[r2SCAN] Ni-Al compound NiAl (Pm-3m), one Ar atom captured by the Al monovacancy, argon with 8 Ni and 6 Al in its coordination shell: shortest Ar-Ni distance = 2.64 Å, shortest Ar-Al distance = 2.93 Å, distance of Ar from the nearest ideal Al site (a vacated one) = 0.00 Å